Formula & Space group & System & Method & Remark & Result \\
\hline
zb-AlN:B,Gd with B on 8.33% and Gd on 8.33% of cation sites & - & zero external stress, random alloy modelled by one Al40B4Gd4N48 SQS & r2SCAN+rVV10 & - & effective coordination number of N 3.6; mean bond length of N 1.864 Å \\
amorphous In-Zn oxide (In:Zn = 2:1) & - & Zn atom (bonded to 4 O; 2.61 Å from the defect) at interstitial H (charge -1; as a hydroxyl; nearest metals In at 2.4 Å, In at 2.5 Å, In at 2.6 Å, Zn at 2.6 Å and In at 2.9 Å) & HSE06 on r2SCAN geometries & such values missed their lab check; a learned potential made the glass; the structure isn't a minimum in HSE06; it may ionize in a larger cell; metals trap two of the electrons, and in HSE06 such forms are almost never as stable as charge +1; includes a lasting rearrangement of the glass; the sign means little, as η is near 1 & quadrupole coupling C_Q of ⁶⁷Zn 16.4 MHz \\
C & Fd-3m, no. 227 & B(C)-Sn(C), charge 0, spin 1/2, about C3v symmetry, nucleus: C with 1 B at 1.54 Å, 3 C at 1.54 to 1.55 Å and 1 Sn at 2.56 Å, 1.54 Å from the atom with the most spin, mean of 3 alike & HSE06 hybrid DFT & - & isotropic ¹³C hyperfine coupling a -6.55 MHz; axial ¹³C hyperfine coupling b (A∥ = a + 2b) 4.10 MHz; net spin on the atom (in its Voronoi cell) 0.029 electrons; net s spin on the atom (in its PAW sphere) -0.001 electrons; net p spin on the atom (in its PAW sphere) 0.012 electrons \\
Si(100)-(2×1) slab fully F-capped at the dimers, one F per dimer atom & - & etch step (*Si)2(*SiF)SiF + F(g) → (*Si)2SiF2 + *SiF (F• breaking the Si-Si dimer bond; doped with P; P in place of a subsurface Si, two bonds from the site), lateral cell area of 1.18 nm² & r2SCAN+rVV10 & - & length of the new Si-F bond in the product 1.58 Å \\
NiSi2 & Fm-3m, no. 225 & dissolved Ge, chemical-potential range limited by precipitation of the pure elements or by vacancies forming spontaneously, without other compounds as competing phases & optB86b-vdW on r2SCAN geometries & not checked against measurements & equilibrium activation energy of diffusion as an interstitial, from its most stable site (Ni-rich) 5.08 eV; equilibrium activation energy of diffusion as an interstitial, from its most stable site (Si-rich) 4.59 eV \\
monoclinic HfO2 & P21/c & Ba on Hf's site next to W on Hf's site, charge -2, spin 1, about C1 symmetry, nucleus: O with 2 Hf at 2.05 to 2.07 Å and 1 W at 2.08 Å, 2.08 Å from the atom with the most spin & PBEsol on HSE06 geometries & - & isotropic ¹⁷O hyperfine coupling a 3.01 MHz; axial ¹⁷O hyperfine coupling b (A∥ = a + 2b) 2.08 MHz; quadrupole coupling eQVzz/h of ¹⁷O -3.01 MHz; net spin on the atom (in its Voronoi cell) 0.077 electrons \\
surface step Cu(CH3CH(CH2)CH3)* → Cu* + CH3CH(CH2)CH3* on the Al/Cu-terminated η2-CuAl(001) surface (axes b < c < a) & - & - & harmonic transition-state theory on RPBE//rev-vdW-DF2 & - & log10 of the forward rate constant in s⁻¹ (200 °C) 4.8; log10 of the forward rate constant in s⁻¹ (300 °C) 6.1; log10 of the forward rate constant in s⁻¹ (400 °C) 7.1; log10 of the backward rate constant in s⁻¹ (300 °C, per site at unit coverages) 6.5 \\
bare WC(0001), ending in W & - & ordered monolayer of the phosphonic acid C12H27O3P (R-PO(OH)2 → RPO3H* + ½ H2, R = dodecyl), 3.9 molecules per nm², 2 per cell & rev-vdW-DF2 & this kind of calculation missed its lab check; such changes were mostly too negative & change in work function on coating -2.76 eV \\
zinc-blende CdTe & F-43m & Na on Cd's site next to a vacancy of Cd, charge -1, atom: Na with 6 Te at 3.08 to 3.84 Å and 2 Cd at 3.42 Å, part of the defect & PBEsol ΔSCF on r2SCAN geometries & such values missed their lab check, which had only other elements & core-level Na 1s binding-energy shift (relative to Na on Cd's site at charge -1) 0.84 eV \\
In-Ga-Zn oxide (amorphous, 1:1:4 metal atomic ratio) & - & O atom (bonded to 1 In, 1 Ga and 2 Zn; 2.32 Å from the defect) at an O vacancy holding one H (charge -1; as H on metal; the missing O was bonded to 2 Ga and 2 Zn; nearest metals Zn at 1.3 Å, Ga at 1.9 Å, Ga at 2.4 Å, Zn at 2.5 Å and Zn at 2.9 Å) & r2SCAN meta-GGA & not checked against measurements; a learned potential made the glass; metals trap two of the electrons, and in HSE06 such forms are almost never as stable as charge +1; without the cell's charged background, about 0.2 eV higher per unit of positive charge; with the core hole its sign may differ & initial-state O 1s binding-energy shift (relative to its element's mean in the defect-free film) 0.02 eV; initial-state O 1s binding-energy shift (relative to the same atom without the defect) 0.09 eV \\
Si4O5N2 in the amorphous state & - & reaction Si-N + HCl → Si-Cl + H-N of one molecule with one Si-N bond, a single 1.71 Å bond taken as typical, Si under attack has 1 Si–O and 3 Si–N bonds, leaving N bridges 3 Si with angles of 113° and 119° to the attacked bond & r2SCAN+rVV10 & barely checked against measurements; a learned potential made the glass; probably about 0.2 eV too low, to judge by coupled cluster on molecules; the highest of 2 saddles; the attacked bond doesn't fully break & transition-state energy (relative to the free gas and the empty glass) 1.35 eV; activation barrier (from the molecule's lowest state beside the bond) 1.28 eV \\
α-cristobalite SiO2(101) with 4.9 single silanols per nm² & - & band of the O-H stretch of hydrogen-bonded OH bonded to Si (one mode per cell) at the reacting site before the step O-HfCl3* + iPrOH → O-HfCl2(OiPr)* + HCl (earlier: HfCl4 binds at O-H and loses Cl as HCl), 1.6 nm² cell & rev-vdW-DF2 & - & mean length of the stretching bonds 0.981 Å \\
gaseous SeCl(NEt2) & - & name: chloro(diethylamido)selenium & binary-encounter-Bethe (BEB) theory on Hartree-Fock orbitals with an ωB97M-V threshold & not checked against measurements & electron energy at the peak of the ionization cross section 72 eV \\
gallium zinc oxide (amorphous, 2 Ga per 1 Zn) & - & O atom (bonded to 2 Ga and 1 Zn at 1.82 to 2.05 Å) (the lower in coupling of 2 such), non-defective cell, melt-quench realization 4 & HSE06 on r2SCAN geometries & such values missed their lab check; a learned potential made the glass & quadrupole coupling C_Q of ¹⁷O 5.07 MHz \\
adsorption of CHF3 on bare hexagonal La2O3(0001) & - & associative (non-dissociative) adsorption at 0.83 nm⁻² & ωB97M-V//r2SCAN+rVV10 & not checked against measurements & adsorption energy (negative if bound) -0.38 eV \\
aqueous reaction Si(NH2)2(OH)-NH2 + HF + HCl (Si–N cleavage, silicon nitride cluster model) & - & extra explicit H2O: 3, etchant: 1 mol/L, preassociated, mechanism: associative & LC-ωPBE-D3(BJ)/SMD//B3LYP-D4 & this method missed its lab check & Gibbs energy of the third intermediate relative to the separated reactants (adduct, 25 °C) -101.9 kJ/mol; Gibbs energy of the fourth transition state relative to the separated reactants (Si-F forms, 25 °C) -77.2 kJ/mol; Gibbs energy of the fourth intermediate relative to the separated reactants (adduct, 25 °C) -171.2 kJ/mol; Gibbs energy of the fifth transition state relative to the separated reactants (Si-N breaks, 25 °C) -125.5 kJ/mol; Gibbs energy of the product complex relative to the separated reactants (25 °C) -168.6 kJ/mol \\
C6H6 adsorbed on Ru/Si-terminated CsCl-type RuSi(110) precovered with 14.4 Si per nm² & - & 0.97 nm² cell & r2SCAN+rVV10//rev-vdW-DF2 & the same calculation in rev-vdW-DF2 missed its lab check on clean surfaces & adsorption energy (negative if bound) -0.53 eV \\
cubic Y2O3 & - & Ca(Y)-N(O), charge +1, spin 1/2, on the Y site with 6 O at a mean 2.28 Å, about C1 symmetry, nucleus: Y with 6 O at 2.18 to 2.52 Å, 3.36 Å from the atom with the most spin & DD-PBE0 on HSE06 geometries & - & net spin on the atom (in its Voronoi cell) 0.004 electrons \\
SiH3CH3 adsorbed on Si-terminated MnP-type RhSi(011) (axes b < a < c) precovered with 8.8 CH3 per nm² & - & 1.58 nm² cell & RPBE//rev-vdW-DF2 & the same calculation in rev-vdW-DF2 missed its lab check on clean surfaces; the layer rearranges into a lower form than its reference; the search may have missed a lower arrangement of the layer; it binds differently on the clean surface & change in adsorption energy from the clean surface (positive if weaker) -0.05 eV \\
Ge-terminated Si(001)-2×1, otherwise clean & - & reaction C3H7* → H* + C3H6(g) (β-hydride elimination; the group's β H atom goes to a surface Ge atom that is two bonds from its site) at the two atoms of one dimer (Ge-C3H7 and Ge-H), periodic cell with a 2.36 nm² cross section & r2SCAN+rVV10 & a state with two lone dangling bonds may have a lower, spin-polarized form & length of the new H-Ge bond in the product 1.54 Å \\
RuAl & Pm-3m, no. 221 & free-standing 1.83 nm diameter [110] nanowire, 84 atoms/cell, cell formula Al42Ru42, 300 K, I ∥ wire axis & r2SCAN meta-GGA & not checked against measurements; magnetic here, unlike the bulk, perhaps spuriously; functionals differ widely on its moments; the k-mesh may miscount a channel & ballistic conductance (Fermi level shifted by -0.2 eV) 17.8 G₀; ballistic conductance (Fermi level shifted by -0.1 eV) 18.5 G₀; ballistic conductance (Fermi level shifted by +0.1 eV) 15.9 G₀; ballistic conductance (Fermi level shifted by +0.2 eV) 15.7 G₀ \\
wurtzite GaN with Cr replacing Ga at the 180° domain wall on (21-30) & - & IDB* with kinks 2.5 u.c. apart, migration step = shift of the existing kinks, q = 0, A_wall = 87 Å² per defect & HSE06 on r2SCAN+rVV10 geometries & not checked against measurements & binding energy to the wall (positive if they attract) 0.290 eV; size of its energy difference between the two domains 0.003 eV \\
Ir & Fm-3m, no. 225 & cleavage through a sheet of In on Ir sites in the (111) plane, 3.91 In atoms/nm² (1 per 4 primitive surface cells), charge-neutral supercell, cleaved between atomic layers 2.22 Å apart & r2SCAN+rVV10 on r2SCAN geometries & not checked against measurements & change in the rigid work of separation per In atom (from the pure crystal's) -0.94 eV; peak traction (in rigid separation, estimated at r2SCAN's peak opening) 39.6 GPa; relative change in the peak traction (from the pure crystal's, estimated at r2SCAN's peak opening) -12.1 % \\
a bilayer of WSiGeN4 (N-Ge-N-W-N-Si-N from the bottom) on WSiGeN4 (N-Si-N-W-N-Ge-N from the bottom) in AbBcBbA AbBcBbA stacking & - & sites lettered from the bottom, anions in capitals & rev-vdW-DF2 & not checked against measurements & energy relative to AbBcBbA BcCaCcB stacking 58.10 meV per unit cell; interlayer spacing between the facing atomic planes 3.429 Å \\
insertion channel of the gas-phase SiF2 + Ti(CH3)Cl3 reaction leading to Ti(SiClF2)(CH3)Cl2 & - & - & ωB97X-D3(BJ) & - & Hirshfeld charge on the Ti in the product 0.40 e; Hirshfeld charge on the Si in the product 0.36 e \\
ordered Mg0.75Cd0.25Te & P-43m, no. 215 & Cu(Cd), chemically ordered alloy & r2SCAN+rVV10 & the spin is unsure & unpaired electrons (charge +1) 2; unpaired electrons (charge 0) 1; unpaired electrons (charge -1) 0.0; local moment on the Cu atom (charge +1, in its PAW sphere) 0.38 μB; local moment on the Cu atom (charge 0, in its PAW sphere) 0.30 μB \\
gaseous RhCl(NH2) & - & name: amidochlororhodium & G0W0@ωB97X-D3(BJ)//ωB97X-D3(BJ) & not checked against measurements; a ground state's spin is unsure & binding energy of occupied level 13 (counted from the highest, with levels of like energy grouped) 12.8 eV; binding energy of occupied level 14 (counted from the highest, with levels of like energy grouped) 14.9 eV; binding energy of occupied level 15 (counted from the highest, with levels of like energy grouped) 15.2 eV; binding energy of occupied level 16 (counted from the highest, with levels of like energy grouped) 17.2 eV; binding energy of occupied level 17 (counted from the highest, with levels of like energy grouped) 23.7 eV; binding energy of occupied level 18 (counted from the highest, with levels of like energy grouped) 27.0 eV \\
amorphous In-Ga-Zn oxide (In:Ga:Zn = 1:4:1) & - & Zn atom (bonded to 4 O; to 5 O without the defect; 1.99 Å from the defect) at an O vacancy (charge +2; the missing O was bonded to 2 Ga and 1 Zn; nearest metals Zn at 2.0 Å, Ga at 2.3 Å, Ga at 2.6 Å, In at 3.0 Å and Ga at 3.7 Å) & HSE06 on r2SCAN geometries & such values missed their lab check; a learned potential made the glass; includes a lasting rearrangement of the glass & quadrupole coupling C_Q of ⁶⁷Zn -16.1 MHz \\
4H-SiC & P63mc, no. 186 & Pd(C), 4H, C(h) site, q = +2 & r2SCAN + T-matrix & not checked against measurements; the defect's scattering is probably a little low; a charged defect's resonance can depend on the cell's size & lowest resonant phonon-scattering frequency (sharp or broad, from the scattering phase shifts) 2.2 THz \\
near-interfacial V_O in model 2 of an amorphous HfO2/SiO2 bilayer, both layers amorphous & - & 5.4 Å into the amorphous HfO2 from interface 1, total charge 0, reaction: among the atoms of the O vacancy + H2, a step that breaks Hf-H, Hf-H, Hf-H and Hf-O and forms Hf-H, Hf-H, Hf-O, Hf-H and Hf-O & r2SCAN+rVV10 & one path at one site in one model; a more direct path may be much lower; not checked against measurements & forward barrier 1.17 eV; reverse barrier 1.21 eV \\
rs-AlN with 4.17 cation% Sr and 4.17 cation% Ge & - & zero external stress, random alloy modelled by one Al44Sr2Ge2N48 SQS & r2SCAN+rVV10 & - & mean Bader charge of Al 2.54 e; mean Bader charge of Ge 2.15 e; mean Bader charge of Sr 1.35 e; mean Bader charge of N -2.47 e \\
gaseous ScCl2(NHtBu)⁻ & - & doublet, anion of: (tert-butylamido)dichloroscandium & ωB97X-D3(BJ) & - & Hirshfeld charge on the Sc atom 0.20 e; Hirshfeld charge on each Cl atom -0.41 e; Hirshfeld charge on the tert-butylamido ligand -0.38 e; Hirshfeld spin population on the Sc atom 0.92; Hirshfeld spin population on each Cl atom 0.02; Hirshfeld spin population on the tert-butylamido ligand 0.04 \\